First-principles data

* Ir8AgAu (P2/m, No. 10): r2SCAN mass density 20.75 g/cm³, mean NN distance 2.690 Å, lattice constant a 4.744 Å, unit-cell edge length b 2.739 Å, unit-cell parameter c 11.46 Å, angle between the a and c axes of the conventional cell 98.06 °
* AuSbAs (P2_13, No. 198), keeping the AuBiAs lattice: PET-OMAD-S (machine-learned potential) longitudinal sound velocity vl (polycrystalline) 3.325 km s⁻¹, transverse sound velocity vt of the polycrystalline aggregate 1.643 km s⁻¹, Debye temperature derived from elastic moduli 191.7 K
* CdSn2Se3 (I4/mmm, No. 139): SCAN DOS within ~0.2 eV of EF 0.060 states/eV per atom
* Cr2FeGaN (P4/mmm, No. 123), under biaxial strain of +2.4% in the (001) plane, other dimensions fixed: LDA net magnetization 0.29 μB per atom